Computed values

Ge(100)-(2×1), with one H on each dimer atom, band of the antisymmetric Hf-N stretch of N bonded to two C and Hf (mixed with the N-C stretch of CH2 bonded to C and N; one mode per cell) at the reacting site after the step Ge-H* + Hf(NEtMe)4 → Ge-Hf(NEtMe)3* + HNEtMe, 1.3 nm² cell by GGA-PBEsol (remark: the product may have lower forms) → mean bond distance of the stretching bonds 2.004 Å
wurtzite GaN with Be on 12.5% of the cation sites and Sn on 12.5% of the cation sites, stress-free, one quasi-random Ga36Be6Sn6N48 cell, lowest unconstrained path found for polarization reversal in 48 formula units by HSE06 on r²SCAN+rVV10 geometries → theoretical E_gap (at the transition state) 2.26 eV
the reaction Rh(hfac)(CO)2* → Rh(CF3C(O)CC(CF3)O)(CO)2* + H* on Rh(211) precovered with 1.1 hfac per nm², 1.78 nm² cell, hfac: hexafluoroacetylacetonate by harmonic transition-state theory on r²SCAN+rVV10//rev-vdW-DF2 (remark: the same calculation in rev-vdW-DF2 missed its lab check on clean surfaces' barriers; a lower path, on which other bonds change too, may exist; the slab's lower magnetic state isn't used; may be too fast, as any rise to the separated fragments isn't counted) → log10(kf/s⁻¹) at 200 °C -4.2, log10(kf/s⁻¹) at 300 °C -1.0, log10(kf/s⁻¹) at 400 °C 1.2, base-10 logarithm of the reaction probability per incident gas molecule at 300 °C, if not blocked by the layer 0.0
Al in No. 225, vacancy-mediated migration of Rh, replacing aluminum, with an aluminum-site vacancy as its partner by PBEsol on r²SCAN geometries (remark: the same calculation in r2SCAN missed its lab check on differences between solutes) → Ea for diffusion, equilibrium cv 2.13 eV, diffusion activation energy at constant vacancy concentration 1.44 eV
O(2×2)/Ru(0001) surface with hcp-site O at 1/4 ML coverage, surface Ru atom (bonded to O and 9 Ru, and to C of the adsorbate; 1.0 Å below the adsorbate-free surface's top heavy atom; one of 2 alike) beside reacted ZnEt2 (split into C2H5Zn (on Ru) and C2H5 (on Ru)), surface coverage 0.57 nm⁻² by PBEsol ΔSCF on r²SCAN+rVV10 geometries (remark: its lab check passed, but had no case like this; other products may be lower) → Ru 3d5/2 core-level binding energy relative to EF (calibrated against one experimental peak) 280.14 eV, ΔBE(Ru 3d5/2) vs. the substrate peak 0.15 eV
ligand redistribution BCl2CH3(g) + Al(CH3)3(g) → BCl(CH3)2(g) + Al(CH3)2Cl(g) by ωB97X-D3(BJ) → entropy change of the reaction at 298 K and 1 bar 8.4 J/(mol K), zero-point energy correction to the reaction enthalpy 4.9 kJ mol⁻¹
amorphous InGaZnO4 with no adsorbates, band of the Al-O stretch of O bonded to Al and three Zn (mixed with the motion of the slab's own bonds; one mode per cell) at the reacting site before the step AlMe2* → AlMe* + Me* (earlier: AlMe3 monomer dissociates at its bond to Me), cell area 1.2 nm² by rev-vdW-DF2 (remark: one small patch, and a learned potential made the glass) → mean bond distance of the stretching bonds 1.883 Å
bare Ni(111) surface, ordered monolayer of the carboxylic acid C9H18O2 (R-COOH → RCOO* + ½ H2, R = octyl) by rev-vdW-DF2 (remark: not checked against measurements; a small difference, which magnifies errors) → ΔE_rxn per additional molecule for a coverage change from 3.85 to 4.81 nm⁻² (exothermic if negative) -1.5 eV, ΔE_rxn per additional molecule for a coverage change from 4.81 to 5.50 nm⁻² (exothermic if negative) -0.9 eV
reaction HI* → H* + I* on Ir(111) precovered with 1.9 (Cp) per nm², surface cell area 1.61 nm² by r²SCAN+rVV10//rev-vdW-DF2 (remark: not checked against measurements; the layer rearranges into a lower form than its reference; the layer has a lower arrangement that the search missed) → reaction energy for separately adsorbed reactants and products -2.17 eV
Si-doped wurtzite AlN with Si on 6.25% of cation sites and charge-compensating vacancies on 2.08% of cation sites, (0001) film, in-plane biaxial strain -2%, a single quasi-random Al44Si3N48 configuration, best (lowest) unconstrained path found for reversing P in 48 f.u. by r²SCAN (remark: not checked against measurements) → ferroelectric switching barrier 75.0 meV per formula unit
(0001)-oriented α-Al2O3 with a hydroxylated surface (15.3 bridging OH sites/nm²), band of the O-H stretch of OH bonded to two Al (the higher in wavenumber of 2 such; 2 modes per cell) at the reacting site before the step O-H* + RuCp2 → O-Ru(C5H5)* + CpH, cell area 1.4 nm² by rev-vdW-DF2 (remark: not checked against measurements) → absolute IR intensity A per cell (E-field perpendicular to the surface) 20 km/mol
amorphous gallium zinc oxide with an atomic Ga:Zn ratio of 1:5, O atom (bonded to 1 Ga and 3 Zn; 3.36 Å from the defect) at interstitial H (charge +1; as a hydroxyl; nearest metals Zn at 2.5 Å, Ga at 2.5 Å, Zn at 2.5 Å, Zn at 2.6 Å and Zn at 2.7 Å) by r²SCAN (remark: not checked against measurements; a learned potential made the glass; without the cell's charged background, about 0.2 eV higher per unit of positive charge; with the core hole its sign may differ) → initial-state oxygen 1s core-electron binding energy minus its mean value in the film without defects 0.27 eV, O 1s BE shift (initial state only, same atom, defective minus pristine) 0.05 eV
the gas-phase ion-pair formation e⁻ + Co(NH2)(iPr-amd) → Co(NH2)⁻ + iPr-amd⁺ (rearranged) + e⁻, iPr-amd: N,N'-diisopropylacetamidinato by PBE0-D3(BJ)//ωB97X-D3(BJ) (remark: not checked against measurements) → 0 K thermochemical limit for the reaction 8.58 eV
clean GaN(10-10), Si atom (bonded to 3 H and N) of intact adsorbed SiH3(NiPr2), surface coverage 1.01 nm⁻² by r²SCAN ΔSCF on r²SCAN+rVV10 geometries (remark: its lab check passed, but had no case like this; at best metastable, as a reacted form is lower) → Si 2p3/2 core ionization energy (relative to the vacuum level of the surface with no adsorbate, calibrated using one experimental peak) 106.66 eV
Mo_Ti in TiSi(210) (Si/Ti-terminated, site depth 5.1 Å), unit-cell axes b < c < a by RPBE on rescaled rev-vdW-DF2 geometries (remark: the same calculation in rev-vdW-DF2 missed its lab check on pure metals) → formation energy of substitutional Mo on the Ti site (referenced to the elemental solids) 0.86 eV
near-interface N vacancy in HfO2/GaN(0001), 1.5 Å into the GaN from interface 1, the Ga face, (0001), of GaN against HfO2, at a site bonded to 4 Ga, Fermi level at the VBM of GaN, against N2 molecules by HSE (remark: one site in one model; the defect moves or rebonds away from this site; includes a wider rearrangement of the stack; not converged with the cell's size; not checked against measurements) → formation energy (q = +3) -4.17 eV